According to HSE, a Si dangling bond (backed by two O and one Si) with added OH near the interface of SiO2 on Si(111) (1.4 Å into the amorphous SiO2 from interface 1) (remark: one site in one model) has a net spin moment (charge state 0) of 0.00 μB.
At the HSE level, interstitial H near the interface of SiO2 on the polar faces of 4H-SiC (model 3) (4.9 Å into the 4H-SiC from interface 1, the Si face, (0001), of 4H-SiC against SiO2, bonded to 1 C + 1 Si at charge +1, bonded to 3 Si at charge -1) (remark: one site in one model) shows a net spin moment (charge state +1) of 0.00 μB, a length of the H atom's shortest bond, to C (charge state +1) of 1.104 Å and an intrinsic atomic orbital (IAO) charge of the H atom (charge state +1) of 0.21 e.
At the HSE level, a Ge dangling bond (backed by two Si and one Ge) with added Cl near the interface of SiO2 on relaxed Si0.5Ge0.5(001) (0.9 Å into the Si0.5Ge0.5 from interface 1) (remark: one site in one model) shows a net spin moment (charge state 0) of 0.00 μB, a length of the Cl atom's shortest bond, to Ge (charge state 0) of 2.175 Å and an intrinsic atomic orbital (IAO) charge of the Cl atom (charge state 0) of -0.27 e.
At the HSE level, an O vacancy near the interface of orthorhombic HfO2(100) on amorphous SiO2 (5.7 Å into the amorphous SiO2 from interface 1, at a site bonded to 2 Si) (remark: one site in one model) shows a net spin moment (charge state -1) of 1 μB, a shortest distance across the vacancy, Si-Si (charge state -1) of 4.60 Å and a largest Hirshfeld spin of one atom, on Si (charge state -1) of 0.67 μB.